formula; system; theory; remark; standard Gibbs energy change at 25 °C [kJ/mol]
aqueous conversion of [Hf(C2H3O2)(OH)(H2O)4]²⁺ (pentagonal bipyramidal, singlet, ligand bound by 2 carboxyl O) to [Hf(C2H3O2)(OH)(H2O)5]²⁺ (dodecahedral, singlet, ligand bound by 2 carboxyl O); "balanced by liquid water; ligand, in any protonation state: acetate"; ωB97M-V/SMD//B3LYP-D4 with no outer waters; not checked against measurements; 7.1
the aqueous conversion of [B(C4H4O6)(OH)] (trigonal planar, singlet, ligand bound by 2 alcohol O, protonated at carboxyl O ×2) to [B(C4H5O6)(OH)2] (trigonal planar, singlet, ligand bound by 1 alcohol O, protonated at alcohol O and carboxyl O ×2); "balanced by liquid water; ligand, in any protonation state: L-tartrate"; LC-ωPBE-D3(BJ)/SMD//B3LYP-D4 with no outer waters; not checked against measurements; 12.7
aqueous conversion of [Cd(CH2N5)(H2O)5]⁺ (distorted octahedral, singlet, ligand bound by 1 ring N) to [Cd(CH2N5)(H2O)5]⁺ (octahedral, singlet, ligand bound by 1 ring N); ligand, in any protonation state: 5-aminotetrazolate; LC-ωPBE-D3(BJ)/SMD//B3LYP-D4 with no outer waters; not checked against measurements; -2.0
aqueous conversion of [TaCl2(OH)3(H2O)] (octahedral, singlet) to [TaOCl2(OH)(H2O)2] (octahedral, singlet); balanced by liquid water; ωB97M-V/SMD//B3LYP-D4 with 12 explicit outer waters and a learned potential's vibrations; "not checked against measurements; unsure by about 10 kJ/mol"; 5.0
aqueous conversion of [CdF(OH)(H2O)3] (trigonal bipyramidal, singlet) to [CdF(OH)(H2O)4] (trigonal prismatic, singlet); balanced by liquid water; ωB97M-V/SMD//B3LYP-D4 with 12 explicit outer waters and a learned potential's vibrations; "not checked against measurements; unsure by about 10 kJ/mol"; 14.0
aqueous conversion of [Co(C10H12N2O8)(H2O)]²⁻ (capped trigonal prismatic, quartet, ligand bound by 2 amine N and 4 carboxyl O) to [Co(C10H12N2O8)]²⁻ (octahedral, quartet, ligand bound by 2 amine N and 4 carboxyl O); "balanced by liquid water; ligand, in any protonation state: ethylenediaminetetraacetate"; PBE0-D3(BJ)/SMD//B3LYP-D4 with no outer waters; not checked against measurements; -16.6
aqueous conversion of [AlF4(H2O)2]⁻ (octahedral, singlet) to [AlF4]⁻ (tetrahedral, singlet); balanced by liquid water; ωB97M-V/SMD//B3LYP-D4 with 12 explicit outer waters and a learned potential's vibrations; "not checked against measurements; unsure by about 10 kJ/mol"; 44.0
aqueous conversion of [Co(NO3)2(H2O)3] (distorted pentagonal bipyramidal, quartet, ligand bound by 4 O) to [Co(NO3)2(H2O)4] (octahedral, quartet, ligand bound by 2 O); "balanced by liquid water; ligand, in any protonation state: nitrate"; LC-ωPBE-D3(BJ)/SMD//B3LYP-D4 with no outer waters; not checked against measurements; 5.5
aqueous conversion of [WO2(C4H4O6)(OH)]⁻ (distorted octahedral, singlet, ligand bound by 1 alcohol O and 2 carboxyl O, protonated at alcohol O and carboxyl O) to [WO2(C4H4O6)(OH)]⁻ (trigonal bipyramidal, singlet, ligand bound by 1 alcohol O and 1 carboxyl O, protonated at alcohol O and carboxyl O); ligand, in any protonation state: L-tartrate; ωB97M-V/SMD//B3LYP-D4 with no outer waters; not checked against measurements; 1.5
aqueous conversion of [Si(C4H3O6)(OH)3]²⁻ (trigonal bipyramidal, singlet, ligand bound by 1 alcohol O and 1 carboxyl O, protonated at alcohol O) to [Si(C4H3O6)(OH)3]²⁻ (tetrahedral, singlet, ligand bound by 1 alcohol O, protonated at alcohol O); ligand, in any protonation state: L-tartrate; ωB97M-V/SMD//B3LYP-D4 with no outer waters; not checked against measurements; 12.9
aqueous conversion of [Au(C2H5NO2)(OH)(H2O)2]²⁺ (square planar, singlet, ligand bound by 1 amine N, protonated at carboxyl O) to [Au(C2H4NO2)(H2O)2]²⁺ (square planar, singlet, ligand bound by 1 amine N and 1 carboxyl O); "balanced by liquid water; ligand, in any protonation state: glycinate"; ωB97M-V/SMD//B3LYP-D4 with no outer waters; not checked against measurements; -11.6
the aqueous conversion of [CoF2(H2O)4]⁺ (octahedral, singlet) to [CoF2(H2O)4]⁺ (octahedral, quintet); -; ωB97M-V/SMD//B3LYP-D4 with no outer waters; not checked against measurements; -7.5
aqueous conversion of [MoCl(OH)5]²⁻ (octahedral, triplet) to [MoOCl(OH)3]²⁻ (trigonal bipyramidal, singlet); balanced by liquid water; r²SCAN-D4/SMD//B3LYP-D4 with no outer waters; not checked against measurements; 34.0
the aqueous conversion of [MoO2(C9H6NO)(OH)(H2O)] (distorted octahedral, singlet, ligand bound by 1 phenolic O and 1 ring N) to [MoO3(C9H7NO)] (tetrahedral, singlet, ligand bound by 1 phenolic O, protonated at ring N); "balanced by liquid water; ligand, in any protonation state: 8-hydroxyquinolinate"; ωB97M-V/SMD//B3LYP-D4 with no outer waters; not checked against measurements; 18.5
aqueous conversion of [Hf(C3H4O3)(OH)2(H2O)3] (pentagonal bipyramidal, singlet, ligand bound by 1 alcohol O and 1 carboxyl O) to [Hf(C3H5O3)(OH)3(H2O)2] (capped octahedral, singlet, ligand bound by 1 alcohol OH and 1 carboxyl O, protonated at coordinated alcohol O); "balanced by liquid water; ligand, in any protonation state: L-lactate"; ωB97M-V/SMD//B3LYP-D4 with 12 explicit outer waters and a learned potential's vibrations; "not checked against measurements; unsure by about 10 kJ/mol"; 11.0
aqueous conversion of [Ga(C10H12N2O8)]⁻ (distorted octahedral, singlet, ligand bound by 2 amine N and 4 carboxyl O) to [Ga(C10H12N2O8)(H2O)]⁻ (octahedral, singlet, ligand bound by 2 amine N and 3 carboxyl O); "balanced by liquid water; ligand, in any protonation state: ethylenediaminetetraacetate"; ωB97M-V/SMD//B3LYP-D4 with no outer waters; not checked against measurements; 27.6
aqueous conversion of [Ag(C2O4)(H2O)2]⁻ (roughly tetrahedral, singlet, ligand bound by 2 carboxyl O) to [Ag(C2O4)(H2O)]⁻ (trigonal planar, singlet, ligand bound by 2 carboxyl O); "balanced by liquid water; ligand, in any protonation state: oxalate"; LC-ωPBE-D3(BJ)/SMD//B3LYP-D4 with no outer waters; not checked against measurements; -7.4
aqueous conversion of [La(C6H4O2)(H2O)7]⁺ (capped square antiprismatic, singlet, ligand bound by 2 phenolic O) to [La(C6H4O2)(H2O)6]⁺ (dodecahedral, singlet, ligand bound by 2 phenolic O); "balanced by liquid water; ligand, in any protonation state: catecholate"; ωB97M-V/SMD//B3LYP-D4 with no outer waters; not checked against measurements; 1.7
the aqueous conversion of [In(CH5N)(H2O)5]³⁺ (octahedral, singlet, ligand bound by 1 amine N) to [In(CH5N)(H2O)6]³⁺ (pentagonal bipyramidal, singlet, ligand bound by 1 amine N); "balanced by liquid water; ligand, in any protonation state: methylamine"; PBE0-D3(BJ)/SMD//B3LYP-D4 with no outer waters; not checked against measurements; 17.2
aqueous conversion of [Ru(C6H12NO4)(H2O)2]²⁺ (octahedral, doublet, ligand bound by 2 alcohol OH, 1 amine N and 1 carboxyl O, protonated at coordinated alcohol O ×2) to [Ru(C6H12NO4)(H2O)3]²⁺ (octahedral, doublet, ligand bound by 1 alcohol OH, 1 amine N and 1 carboxyl O, protonated at alcohol O and coordinated alcohol O); "balanced by liquid water; ligand, in any protonation state: bicinate"; r²SCAN-D4/SMD//B3LYP-D4 with no outer waters; not checked against measurements; -6.1
aqueous conversion of [Zn(C2O4)(H2O)4] (octahedral, singlet, ligand bound by 2 carboxyl O) to [Zn(C2O4)(H2O)3] (trigonal bipyramidal, singlet, ligand bound by 2 carboxyl O); "balanced by liquid water; ligand, in any protonation state: oxalate"; LC-ωPBE-D3(BJ)/SMD//B3LYP-D4 with no outer waters; not checked against measurements; -4.3
aqueous conversion of [Sc(HO2)3(H2O)3] (distorted dodecahedral, singlet, ligand bound by 3 O and 2 OH, protonated at O and coordinated O ×2) to [Sc(HO2)3(H2O)2] (pentagonal bipyramidal, singlet, ligand bound by 3 O and 2 OH, protonated at O and coordinated O ×2); "balanced by liquid water; ligand, in any protonation state: peroxide"; ωB97M-V/SMD//B3LYP-D4 with no outer waters; not checked against measurements; -0.5
aqueous conversion of [Ru(S2O3)(H2O)5]⁺ (octahedral, doublet, ligand bound by 1 S) to [Ru(S2O3)(H2O)4]⁺ (octahedral, doublet, ligand bound by 1 S and 1 sulfuryl O); "balanced by liquid water; ligand, in any protonation state: thiosulfate"; ωB97M-V/SMD//B3LYP-D4 with no outer waters; not checked against measurements; 4.9
aqueous conversion of [CuI(H2O)3] (distorted tetrahedral, singlet) to [CuI(H2O)] (linear, singlet); balanced by liquid water; r²SCAN-D4/SMD//B3LYP-D4 with no outer waters; not checked against measurements; -4.9
aqueous conversion of [RuF3(OH)2(H2O)]²⁻ (octahedral, doublet) to [RuF3(OH)2]²⁻ (square pyramidal, quartet); balanced by liquid water; ωB97M-V/SMD//B3LYP-D4 with no outer waters; not checked against measurements; 45.4
aqueous conversion of [Si(C6H4O2)3]²⁻ (octahedral, singlet, ligand bound by 6 phenolic O) to [Si(C6H4O2)2(C6H5O2)(OH)]²⁻ (octahedral, singlet, ligand bound by 5 phenolic O, protonated at phenolic O); "balanced by liquid water; ligand, in any protonation state: catecholate"; ωB97M-V/SMD//B3LYP-D4 with no outer waters; not checked against measurements; 30.8
aqueous conversion of [Bi(C3H4N2)(H2O)7]³⁺ (dodecahedral, singlet, ligand bound by 1 ring N, protonated at ring N) to [Bi(C3H4N2)(H2O)6]³⁺ (pentagonal bipyramidal, singlet, ligand bound by 1 ring N, protonated at ring N); "balanced by liquid water; ligand, in any protonation state: imidazole"; ωB97M-V/SMD//B3LYP-D4 with no outer waters; not checked against measurements; 5.4
aqueous conversion of [SiO(OH)3]⁻ (tetrahedral, singlet) to [Si(OH)5]⁻ (trigonal bipyramidal, singlet); balanced by liquid water; PBE0-D3(BJ)/SMD//B3LYP-D4 with no outer waters; not checked against measurements; 18.6
aqueous conversion of [In(C3H4N2)(H2O)5]³⁺ (octahedral, singlet, ligand bound by 1 ring N, protonated at ring N) to [In(C3H4N2)(H2O)6]³⁺ (pentagonal bipyramidal, singlet, ligand bound by 1 ring N, protonated at ring N); "balanced by liquid water; ligand, in any protonation state: pyrazole"; ωB97M-V/SMD//B3LYP-D4 with 12 explicit outer waters and a learned potential's vibrations; "not checked against measurements; unsure by about 10 kJ/mol"; 13.0
aqueous conversion of [TaO(C2H4NO2)2(OH)(H2O)] (distorted pentagonal bipyramidal, singlet, ligand bound by 2 amine N and 2 carboxyl O) to [TaO(C2H4NO2)(C2H5NO2)(OH)2] (octahedral, singlet, ligand bound by 1 amine N and 2 carboxyl O, protonated at amine N); "balanced by liquid water; ligand, in any protonation state: glycinate"; ωB97M-V/SMD//B3LYP-D4 with no outer waters; not checked against measurements; 9.3
aqueous reaction of the singlet octahedral complex [GeCl4(OH)(H2O)]⁻ to give the singlet trigonal-bipyramidal complex [GeCl4(OH)]⁻; balanced by liquid water; LC-ωPBE-D3(BJ)/SMD//B3LYP-D4 with no outer waters; not checked against measurements; -28.3
the aqueous conversion of [Co(C4H5NO4)(H2O)3] (octahedral, quartet, ligand bound by 1 amine N and 2 carboxyl O) to [Co(C4H5NO4)(H2O)4] (octahedral, quartet, ligand bound by 1 amine N and 1 carboxyl O); "balanced by liquid water; ligand, in any protonation state: iminodiacetate"; ωB97M-V/SMD//B3LYP-D4 with no outer waters; not checked against measurements; 35.8